Computed values

[r²SCAN ΔSCF on r²SCAN+rVV10 geometries] hydroxylated (0001) surface of wurtzite ZnO with 5.6 bridging OH groups per nm², surface Zn atom (bonded to 3 O, and to O of the adsorbate; 1.3 Å below the adsorbate-free surface's top heavy atom; one of 2 alike) beside intact adsorbed CO2, θ = 0.92 nm⁻² (remark: the slab has an unscreened polarization field; a bond of the surface opens): final-state (screening) part of the Zn 2p3/2 shift (relative to the substrate's own line) = 0.17 eV
[RPBE//rev-vdW-DF2] reaction CO* → C* + O* on Al-terminated γ-TiAl(110) precovered with 13.9 N per nm², 1.37 nm² surface supercell (remark: not checked against measurements; the surface itself rearranges; the layer rearranges into a higher form than its reference, and a lower one may exist; the layer rearranges into a lower form than its reference; an adsorbed state may be short-lived; the layer has a lower arrangement that the search missed; may include a further rebuilding of the surface): reaction energy (each species adsorbed separately) = -2.42 eV
[ωB97M-V//ωB97X-D3(BJ)] the gas-phase protolysis MoO(OH)3Cl + H2O → MoO(OH)4 + HCl (remark: this method missed its lab check on transition metals' reaction enthalpies): reaction enthalpy at 298 K = 32.5 kJ/mol, Gibbs energy of reaction at 100 °C and 1 bar = 34.2 kJ/mol, Gibbs energy of reaction at 200 °C and 1 bar = 34.5 kJ/mol, Gibbs energy of reaction at 300 °C and 1 bar = 34.7 kJ/mol, Gibbs energy of reaction at 400 °C and 1 bar = 34.7 kJ/mol
[r²SCAN molecular dynamics] initially clean Al(110) with 17.8 F atoms added per nm², recoil ejection of F from the surface, T = 0 K, cell area A = 0.90 nm², E_recoil = 10.02 eV, outward and ⊥ surface, outermost F bound to 2 substrate Al atoms, single trajectory (remark: the fragment may still share charge with the slab where its flight was stopped): rise of the F (at 5.48 fs) = 0.54 Å, rise of the F (at 11.65 fs) = 1.07 Å, rise of the F (at 17.64 fs) = 1.51 Å, rise of the F (at 26.08 fs) = 2.05 Å, rise of the F (at 36.04 fs) = 2.58 Å, rise of the F (at 45.6 fs) = 3.02 Å